{"compound": "3R-TaSe2", "space_group": "R3m", "method": "rev-vdW-DF2", "density of states within about 0.2 eV of the Fermi energy [states/eV per atom]": 0.817, "average electron speed at the Fermi level [10⁵ m/s]": 2.585}
{"compound": "Au2 Cu2 Mg2 Sc1 Zr1", "space_group": "P-4m2", "method": "hybrid DFT (HSE06)", "density of states within about 0.2 eV of the Fermi energy [states/eV per atom]": 0.514}
{"compound": "Ga1 Ni1 O3", "space_group": "P6_3/mmc", "system": "+1% biaxial strain in the (11-20) plane", "method": "rev-vdW-DF2", "density of states within about 0.2 eV of the Fermi energy [states/eV per atom]": 0.263, "electron spin polarization in an energy window around EF [%]": 98.74, "largest local magnetic moment (spin contribution) [μB]": 0.751}
{"compound": "Ta2CSi", "space_group": "Pmn21", "method": "BLYP", "density of states within about 0.2 eV of the Fermi energy [states/eV per atom]": 0.331}
{"compound": "HfAgPtZn", "space_group": "I-4m2", "method": "DFT (LDA)", "density of states within about 0.2 eV of the Fermi energy [states/eV per atom]": 0.523, "average electron speed at the Fermi level [10⁵ m/s]": 5.091}
{"compound": "Cu1 N1 V2 Zr1", "space_group": "P4/mmm", "method": "r2SCAN+SOC", "density of states within about 0.2 eV of the Fermi energy [states/eV per atom]": 0.620}
{"compound": "Hf3TaN3", "space_group": "R3m", "method": "OFR2", "density of states within about 0.2 eV of the Fermi energy [states/eV per atom]": 0.434}
{"compound": "Ga3 Ru2", "space_group": "I4/mmm", "system": "on the lattice of Ru2Al3", "method": "DFT (LDA)", "density of states within about 0.2 eV of the Fermi energy [states/eV per atom]": 0.450}
{"compound": "Al2 Ni3 Ti1", "space_group": "P4/mmm", "method": "MS1", "density of states within about 0.2 eV of the Fermi energy [states/eV per atom]": 0.717}
{"compound": "B4 Hf1 Ta1", "space_group": "Immm", "method": "DFT (r2SCAN)", "density of states within about 0.2 eV of the Fermi energy [states/eV per atom]": 0.218, "free-carrier plasma energy averaged over all directions [eV]": 7.275, "direction-averaged ρλ [10⁻¹⁶ Ω m²]": 8.911}
{"compound": "MgMoIr2", "space_group": "P4/mmm", "method": "DFT-PBEsol", "density of states within about 0.2 eV of the Fermi energy [states/eV per atom]": 0.591, "average electron speed at the Fermi level [10⁵ m/s]": 5.716, "Voigt–Reuss–Hill shear modulus [GPa]": 121.8, "VRH Young's modulus [GPa]": 306.2, "C11 [GPa]": 435.4, "C12 [GPa]": 84.80}
{"compound": "Ti3NbIn2", "space_group": "P4/mmm", "system": "at 10 GPa", "method": "DFT (r2SCAN)", "density of states within about 0.2 eV of the Fermi energy [states/eV per atom]": 0.611}
{"compound": "Ba1 Cu1 Ga1 Ni1", "space_group": "R3m", "system": "on the lattice of BaIrNiGa", "method": "DFT (r2SCAN)", "density of states within about 0.2 eV of the Fermi energy [states/eV per atom]": 0.690, "average electron speed at the Fermi level [10⁵ m/s]": 4.215, "free-carrier plasma energy averaged over all directions [eV]": 4.372, "in-plane Drude plasma frequency [eV]": 5.022, "ħω_p,c [eV]": 2.624, "direction-averaged ρλ [10⁻¹⁶ Ω m²]": 13.18}
{"compound": "Pd4 Sc3 Y1", "space_group": "P4/mmm", "method": "AM05", "density of states within about 0.2 eV of the Fermi energy [states/eV per atom]": 0.690}
{"compound": "Cu1 P1 Ru1", "space_group": "F-43m", "method": "HSEsol", "density of states within about 0.2 eV of the Fermi energy [states/eV per atom]": 0.380, "average electron speed at the Fermi level [10⁵ m/s]": 7.871}
{"compound": "Cu1 Sn2", "space_group": "Fm-3m", "method": "hybrid DFT (HSE06)", "remark": "doubtful", "density of states within about 0.2 eV of the Fermi energy [states/eV per atom]": 0.463, "average electron speed at the Fermi level [10⁵ m/s]": 11.54}